{"formula": "4H-SiC", "sg": "P6_3mc", "case": "Si-site La, 4H polytype, quasi-cubic Si site, q = 0, spin moment 1 μB, defect density 1e20 cm⁻³, isotropic average", "xc": "r²SCAN + T-matrix and Boltzmann transport", "remark": "this method missed its lab check; leaves out scattering by the defect's spin or reorientation", "κ_lat(200 K) [W/mK]": 157, "κ_lat(400 K) [W/mK]": 100, "κ_lat(600 K) [W/mK]": 75.7}
{"formula": "Si(110) with a single hydrogen atom chemisorbed on each first-layer silicon atom", "case": "etch step (*Si)(*SiH)SiF2 + HF(g) + NH3(g) → (*SiH)SiF3 + *SiH + NH3(g) (HF breaking the Si-Si back bond, with NH3 as the proton's relay; once the site has reacted with 1 HF), simulation cell of 1.25 nm²", "xc": "RPBE//r²SCAN+rVV10", "remark": "r2SCAN+rVV10 missed its lab check on barriers", "E_act (adsorbed reactants → TS) [eV]": 0.24}